Crystal, Space group, System, Method, Remark, "Bond distance r_Al–C (bond with the largest elongation, ε_tensile = 0%) [Å]", "Bond distance r_Al–C (bond with the largest elongation, ε_tensile = 1%) [Å]", "Bond distance r_Al–C (bond with the largest elongation, ε_tensile = 2.5%) [Å]", "Bond distance r_Al–C (bond with the largest elongation, ε_tensile = 3.1%) [Å]"
AlN, P6₃mc, "ordered substitutional alloy with C occupying 1/8 of the N sites, wurtzite structure, neutral Al8N7C cell of symmetry Cm, in tension along [0001], other stresses relaxed", r2SCAN, "the cell distorts with no load, and only one orientation of that was followed", 1.943, 1.953, 1.970, 1.979